Computed values

Rb₂Na₂HgAs₂ in R3̄m | PET-MAD-S 1.6 (machine-learned potential) | formation energy -0.49 eV/atom
SnCSi in P3m1 | MS2 (remark: doubtful: it includes the strain energy of another functional's geometry) | formation energy 0.71 eV/atom
Ru₂CoAl₃ in P4/mmm | RPA@r2SCAN | formation energy -0.60 eV/atom
LaYIn₂S₆ in Pmn2₁ | r²SCAN | formation energy -1.61 eV/atom